DFT results

When Ge_N in GaN (charge 0, spin 1/2, about C1 symmetry, nucleus: Ga with 4 N at 1.92 to 1.95 Å, 5.01 Å from the atom with the most spin) is calculated with DD-PBE0 on HSE06 geometries, the nuclear quadrupole coupling constant (NQCC) of gallium-69 is -7.42 MHz and the local spin population from Voronoi analysis is 0.006 electrons.
When P_O in beta-Ga2O3 (space group No. 12) (charge +2, spin 1/2, on the O site with 3 Ga at a mean 1.91 Å, about C1 symmetry, nucleus: Ga with 3 O at 1.80 to 1.85 Å and 1 P at 2.24 Å, 2.24 Å from the atom with the most spin) is calculated with HSE06 (remark: this charge is never the stable one), the nuclear quadrupole coupling constant (NQCC) of gallium-69 is 17.4 MHz, the quadrupolar asymmetry parameter ηQ is 0.86, the local spin population from Voronoi analysis is 0.009 electrons, the Ns↑ − Ns↓ in the atom's PAW sphere is -0.002 electrons, the l = 1 component of the spin population in the atom's PAW sphere is -0.002 electrons and the d contribution to the site's PAW-sphere spin magnetisation is 0.005 electrons.
When the V_O-V_Ga complex in InGaZnO4 (space group No. 10) (Ga and Zn ordered in rows, charge 0, spin 1/2, on the O site with 2 Ga and 2 Zn at a mean 1.99 Å, about C1 symmetry, nucleus: Ga with 5 O at 1.87 to 2.17 Å, 1.88 Å from the atom with the most spin) is calculated with DD-PBE0 on HSE06 geometries (remark: the sign means little, as η is near 1), the nuclear quadrupole coupling constant (NQCC) of gallium-69 is 6.66 MHz.
When the H_i-Ga_Si complex in α-quartz SiO2 (space group No. 154) (charge -1, spin 1/2, about C1 symmetry, nucleus: Ga with 3 O at 1.82 to 1.93 Å, part of the defect and with the most spin) is calculated with r²SCAN on HSE06 geometries (remark: this charge is never the stable one), the nuclear quadrupole coupling constant (NQCC) of gallium-69 is 19.6 MHz and the local spin population from Voronoi analysis is 0.552 electrons.